W (Im-3m, No. 229), ordered substitutional alloy with V occupying 1/16 of the W sites, neutral W15V supercell, space group Pm-3m, uniaxial tension along [100], transverse stresses relaxed / DFT-r2SCAN / volume change (at 1% tensile strain) 0.5 % / volume change (at 2.5% tensile strain) 1.2 % / volume change (at 5% tensile strain) 2.3 % / volume change (at 7.5% tensile strain) 3.3 % / volume change (at 10% tensile strain) 4.2 % / volume change (at 12.5% tensile strain) 4.8 %